We ran r2SCAN, at 300 K with vibrations on Au₂InScSnTh (P-4m2) and found that its equilibrium volume at room temperature (r2SCAN + phonons) is 25.34 Å^3/atom.